When F substituting for C paired with B substituting for C in 4H-silicon carbide (4H polytype, charge +1, spin 1/2, on the quasi-cubic site of C and the quasi-cubic site of C, about C1 symmetry, nucleus: Si with 4 C at 1.87 to 1.89 Å, 2.91 Å from the atom with the most spin) is calculated with PBEsol on HSE06 geometries (remark: this charge is never the stable one), the net spin within the atom's Voronoi cell is 0.019 electrons. When H in an interstitial position paired with N substituting for O in alpha-quartz silica (space group No. 154) (charge -1, spin 1/2, about C1 symmetry, nucleus: Si with 4 O at 1.59 to 1.62 Å, 3.85 Å from the atom with the most spin) is calculated with HSE06 (remark: this charge is never the stable one), the net spin within the atom's Voronoi cell is 0.013 electrons, the atomic s spin population ρs (PAW sphere) is 0.006 electrons, the local p-channel spin population (PAW-sphere projection) is 0.005 electrons and the d-orbital spin population in the atom's PAW sphere is 0.001 electrons. We ran r²SCAN on HSE06 geometries on interstitial Ti in β-Si3N4 (space group P63/m) (charge +2, spin 1, about S6 symmetry, nucleus: Si with 4 N at 1.70 to 1.77 Å, 2.84 Å from the atom with the most spin, mean of 6 alike) and found that its net spin within the atom's Voronoi cell is 0.013 electrons. When Cu in an interstitial position paired with a Zn substitutional in diamond cubic silicon (space group No. 227) (charge +1, spin 1, about C3v symmetry, nucleus: Si with 4 Si at 2.36 to 2.37 Å, 3.79 Å from the atom with the most spin, mean of 6 alike) is calculated with HSE06 (remark: the ground state is unsure; probably depends on the cell's size), the net spin within the atom's Voronoi cell is 0.031 electrons, the atomic s spin population ρs (PAW sphere) is 0.001 electrons, the local p-channel spin population (PAW-sphere projection) is 0.014 electrons and the d-orbital spin population in the atom's PAW sphere is 0.001 electrons. When N substituting for O in o-hafnium oxide (space group No. 29) (charge 0, spin 1/2, on the O site with 3 Hf at a mean 2.10 Å, about C1 symmetry, nucleus: Hf with 1 N at 2.10 Å and 6 O at 2.11 to 2.24 Å, 2.1 Å from the atom with the most spin) is calculated with DD-PBE0 on HSE06 geometries (remark: the electron may be partly the host's own), the net spin within the atom's Voronoi cell is -0.002 electrons. We ran r²SCAN on HSE06 geometries on an oxygen divacancy in hexagonal lanthanum oxide (charge +1, spin 1/2, on the O site with 6 La at a mean 2.73 Å and the O site with 4 La at a mean 2.39 Å, about Cs symmetry, nucleus: La with 6 O at 2.35 to 2.71 Å, with the most spin) and found that its net spin within the atom's Voronoi cell is 0.166 electrons. When N substituting for Si in zinc-blende SiGe (an ordered alloy, charge 0, spin 1/2, about Td symmetry, nucleus: Ge with 4 Si at 2.40 Å, 5.71 Å from the atom with the most spin, mean of 12 alike) is calculated with DD-PBE0 on HSE06 geometries, the net spin within the atom's Voronoi cell is 0.000 electrons. When Ti substituting for Zr in m-zirconia (charge +1, spin 1/2, about C1 symmetry, nucleus: Ti with 7 O at 1.86 to 2.29 Å, part of the defect, 2.07 Å from the atom with the most spin) is calculated with PBEsol on HSE06 geometries (remark: a lower, rearranged state exists), the net spin within the atom's Voronoi cell is -0.027 electrons. We ran r²SCAN on HSE06 geometries on Fe in an interstitial position in sapphire (alumina) (charge -1, spin 1/2, about C1 symmetry, nucleus: O with 3 Al at 1.73 to 1.87 Å, 2.77 Å from the atom with the most spin) (remark: this charge is never the stable one) and found that its net spin within the atom's Voronoi cell is -0.032 electrons. We ran DD-PBE0 on HSE06 geometries on C substituting for O in HfZrO₄ (HZO) (space group No. 7) (polar orthorhombic phase, Hf and Zr in alternate (001) planes, charge -1, spin 1/2, on the O site with 2 Hf and 2 Zr at a mean 2.19 Å, about C1 symmetry, nucleus: Hf with 7 O at 2.04 to 2.25 Å, 4.23 Å from the atom with the most spin) (remark: this charge is never the stable one) and found that its net spin within the atom's Voronoi cell is 0.004 electrons.